First-principles data

HSE06-D3(BJ)//r²SCAN+rVV10 gives the reaction Ru(dmbd)(CO)2* + H2 → Ru(dmbd)(CO)2(H2) (which leaves the surface) on amorphous Si3N4 with 4.3 NH2 and 4.3 NH per nm², carrying the product of Ru(dmbd)(CO)3 → Ru(dmbd)(CO)2* + CO (A = 1.16 nm² per cell) (remark: not checked against measurements; its edge-sharing tetrahedra may be unusually reactive; one patch of a glass that a learned potential made; the slab has a lower form) an activation energy Ea referenced to the adsorbed state of 1.09 eV, an ETS − E(separated reactants) of 1.00 eV, a final-state energy with products adsorbed, relative to reactants at infinite separation of 0.29 eV, an overall reaction energy, separated reactants to separated products of 1.04 eV and an energy cost of desorbing the volatile by-product of 0.75 eV.
rev-vdW-DF2//r²SCAN+rVV10 gives the etch step (*Si)3SiF + CF3(g) → (*Si)2SiF(CF3) + *Si• (CF3• breaking the Si-Si back bond) on Si(111) covered by 1 ML F (one per top Si atom) (surface area of 1.15 nm² per cell) (remark: r2SCAN+rVV10 missed its lab check on barriers; semilocal DFT tends to lower or remove radicals' barriers) an activation energy Ea, referenced to the adsorbed state of 0.60 eV, a transition-state energy vs. reactants at infinite separation of 0.47 eV and a max_(i<j) (Ej − Ei) along the reaction path of 0.60 eV.
HSE06-D3(BJ)//r²SCAN+rVV10 gives the etch step (*Si)2(*SiH)GeF + HF(g) + H2O(g) → (*Si)2GeF2 + *SiH2 + H2O(g) (HF breaking the Ge-Si dimer bond, with H2O as the proton's relay) on Si₀.₅Ge₀.₅(100) 2×1 with a single H bonded to each dimer atom (initial Ge site coordination: 1 F at 1.76 Å + 3 Si at 2.40/2.41/2.45 Å, A_cell = 1.22 nm²) (remark: r2SCAN+rVV10 missed its lab check on barriers; one random arrangement of the alloy) an activation energy Ea, referenced to the adsorbed state of 1.59 eV, a transition-state energy vs. reactants at infinite separation of 0.72 eV and an ETS − E_products(ads) of 1.56 eV.
RPBE//r²SCAN+rVV10 gives the etch step (*O)3SiF + HCOOH(g) → (*O)2SiF(OCHO) + *OH (HCOOH breaking the Si-O back bond) on amorphous SiO2 with 4.1 OH per nm² (at the Si that starts bonded to F at 1.59, O at 1.60, O at 1.61 and O at 1.63 Å, whose 1.63 Å bond breaks, 1.45 nm² cell) (remark: r2SCAN+rVV10 missed its lab check on barriers; one patch of a glass that a learned potential made; one site of one small amorphous model; the reference surface relaxed to a lower form; the surface is metastable, as it has a lower form) a forward barrier from the adsorbed state of 1.24 eV, a relative TS energy (separated reactants = 0) of 1.20 eV and a ΔE‡_rev of 1.68 eV.
HSE06-D3(BJ)//r²SCAN+rVV10 predicts that the reaction C4H7O2* + H* → nPrCOOH at a full inhibitor layer of butanoic acid (bound by nPrCOOH + OH* → C4H7O2* + H2O; 4.5 per nm²) on amorphous Al₂O₃ surface with an OH density of 7.2 nm⁻² (A = 1.11 nm² per cell) (remark: r2SCAN+rVV10 missed its lab check on layers' densities and losses; one patch of a glass that a learned potential made; the slab has a lower form) has a barrier height of 1.28 eV and a ΔEr (products adsorbed on the surface) of 0.99 eV.
RPBE//r²SCAN+rVV10 predicts that the etch step (*F)2(*O)2(*OH)GaF → the surface without it + GaF3(g) (GaF3 leaving; once the site has reacted with 3 HF) on bare a-InGaZnO₄ slab (surface area of 1.16 nm² per cell) (remark: not checked against measurements; one patch of a glass that a learned potential made; other bonds change too; the products lie above the transition state; the saddle covers only part of the step; the saddle may be that of another motion) has a barrier height of 0.14 eV and an overall activation barrier including product desorption (maximum energy increase from any state to a subsequent one) of 2.20 eV.
r²SCAN+rVV10 gives the reaction H* + H* → H2(g) (recombinative desorption) at neighbouring atoms of two dimers in one row (Si-H and Si-H) on H-passivated Si₀.₇₅Ge₀.₂₅(001)-(2×1) strained to the Si lattice constant (−1.0%) (A = 2.36 nm² per surface cell) (remark: this method missed its lab check on barriers; one random arrangement of the alloy) a forward activation energy of 2.35 eV, a barrier for the back reaction of the adsorbed products of 0.05 eV and an effective energy barrier including the desorption step (largest climb from any state to any later state) of 2.35 eV.
ωB97M-V//r²SCAN+rVV10 with a CCSD(T) cluster correction gives the reaction SiCl2(g) + CH3* → CH2(SiHCl2)* (insertion in a surface bond) at a surface Si atom at a step's edge on otherwise H-terminated 4H-SiC(000-1) with bilayer steps (H* on an Si next to the site, 2.62 nm² cell) (remark: not checked against measurements) an Ea (relative to the adsorbed state) of 2.19 eV, a saddle-point energy relative to the separated reactants of 1.61 eV, a backward reaction barrier of 3.49 eV and a ΔE‡_overall, largest rise from any state to a subsequent one of 2.19 eV.
r²SCAN+rVV10 predicts that the etch step *MoO + *O → MoO2(g) (the Mo is an adatom, and takes O from the terrace) on Mo(110) + 0.9 O nm⁻² (terrace) (surface area of 1.12 nm² per cell) (remark: not checked against measurements; a higher saddle may lie on the way; other bonds change too) has a barrier height of 0.52 eV and an ETS − E_products(ads) of 0.40 eV.
RPBE//r²SCAN+rVV10 predicts that the etch step *Hf + *OH + HCl(g) → *Hf-Cl + H2O(g) (HCl turning OH into H2O) on hydroxylated monoclinic HfO₂(-111) (2.3 terminal OH nm⁻², 2.3 bridging OH nm⁻²) (surface area of 1.31 nm² per cell) (remark: not checked against measurements; a barrierless path may exist; a lower path may exist) has an activation energy Ea, referenced to the adsorbed state of 0.11 eV and a transition-state energy vs. reactants at infinite separation of 0.12 eV.
r²SCAN+rVV10 gives the reaction HfCl4 → HfCl3* + Cl* on clean ruthenium (0001) surface (A = 1.01 nm² per cell) (remark: this method missed its lab check on barriers; the saddle may be that of another motion) an activation energy Ea referenced to the adsorbed state of 0.10 eV and an ETS − E(separated reactants) of -2.82 eV.
HSE06-D3(BJ)//r²SCAN+rVV10 gives the reaction Sb(CH3)3(g) → Sb(CH3)2* + CH3* (dissociative adsorption) at two bonded surface atoms (bare Ge and bare Ge) on H-covered Ge(110) surface, apart from the reacting sites (A = 1.36 nm² per surface cell) (remark: r2SCAN+rVV10 missed its lab check on barriers; a higher saddle may lie on the way) an Ea (relative to the adsorbed state) of 1.68 eV, a saddle-point energy relative to the separated reactants of 0.24 eV and a backward reaction barrier of 2.70 eV.